DFT results

1. B1 lithium fluoride, at a pressure of 20 GPa: r2SCAN calculated smallest direct gap 12.46 eV; vs measured: LiF (Fm-3m) at ambient pressure: band gap 13.6 eV (direct, at zone centre)